| Compound | Symmetry | Case | Theory | Remark | E_f [eV per atom] | experiment |
|---|---|---|---|---|---|---|
| S5Se3Sn3Ti | P3m1, No. 156 | - | optB88-vdW | doubtful: it includes the strain energy of another functional's geometry | -0.7 | - |
| CdHgSe2 | P4/mmm | started as Amm2 | SevenNet-l3i5 (machine-learned potential) | - | -0.3 | - |
| Al3S4 | Fd-3m, No. 227 | - | DFT (PBE) | doubtful: it includes the strain energy of another functional's geometry | -0.9 | - |
| CHfNZr | R3m, No. 160 | - | PW91 | doubtful: it includes the strain energy of another functional's geometry | -1.4 | - |
| GeIn2Te4 | R-3m, No. 166 | - | DFT (PBEsol) | - | -0.1 | - |
| Al4S3Se3 | P2/m, No. 10 | - | r2SCAN meta-GGA | doubtful: it includes the strain energy of another functional's geometry | -1.0 | - |
| rock-salt mercury sulfide | Fm-3m, No. 225 | initial structure: rock salt | PET-OMAD-S (machine-learned potential) | doubtful: it includes the strain energy of another functional's geometry | -0.1 | HgS (P3121): formation enthalpy -58.2 kJ/mol (298 K, red form) |
| PbS5Zn4 | R3m, No. 160 | - | DFT (PBEsol) | - | -0.7 | - |
| AuCsSe | Cmcm, No. 63 | - | DFT (PBEsol) | - | -0.7 | - |
| As2Ga4NP | P-42m, No. 111 | Imm2 atomic arrangement with 100% mixed pairs | PW91 | doubtful: it includes the strain energy of another functional's geometry | -0.2 | - |
| MoO9Re2 | Cmmm, No. 65 | - | DFT (PBEsol) | doubtful | -1.8 | - |
| Ge3Pb2Si | P3m1, No. 156 | - | PET-MAD-S 1.6 (machine-learned potential) | - | 0.3 | - |